Calculated properties

1. cubic CdPtSn (No. 216): RPA@r2SCAN E_f -0.43 eV atom⁻¹
2. hexagonal YIrP (No. 187): PBEsol E_f -1.18 eV atom⁻¹